First-principles data

Calculations on P on C's site at the C core of the basal 30° Shockley partial in SiC (P63mc) (4H polytype, Burgers vector 1/3⟨1-100⟩, line along ⟨11-20⟩, glide plane (0001), core structure: glide set, with its core atoms paired along the line, one defect per 12.3 Å of line) with HSE06 on r2SCAN geometries (remark: the same calculation in r2SCAN missed its lab check in Si) yield a binding energy to the dislocation (positive if they attract, charge +1) of 1.29 eV.

Calculations on As interstitial at the interstitial-type Frank partial dislocation in Si (Fd-3m) (Burgers vector 1/3⟨111⟩, line along ⟨110⟩, fault plane (111), core structure: 5/7 ring, with every atom fourfold, one defect per 15.4 Å of line) with HSE06 on r2SCAN geometries (remark: the same calculation in r2SCAN missed its lab check) yield a binding energy to the dislocation (positive if they attract, Fermi level at mid-gap, charge +1 at the core and 0 in the bulk) of 2.80 eV, a binding energy to the dislocation (positive if they attract, charge 0) of 2.66 eV and a binding energy to the dislocation (positive if they attract, charge -1) of 2.63 eV.